First-principles data

We ran r2SCAN ΔSCF on r2SCAN+rVV10 geometries on an Al atom (bonded to 3 N, and to O of the surface) of intact adsorbed Al(NMe2)3 on amorphous Al2O3 surface at a coverage of 7.2 OH per nm² (coverage 0.90 per nm²) (remark: not checked against measurements; one small patch, and a learned potential made the glass; the surface is metastable, as it has a lower form; at best metastable, as a reacted form is lower; a bond of the surface opens) and found that its core-level Al 2p3/2 binding-energy shift (relative to Al bonded to 3 N in gaseous Al(NMe2)3) is 0.19 eV, its initial-state part of the Al 2p3/2 shift (relative to Al bonded to 3 N in gaseous Al(NMe2)3) is 0.87 eV and its final-state (screening) part of the Al 2p3/2 shift (relative to Al bonded to 3 N in gaseous Al(NMe2)3) is -0.68 eV.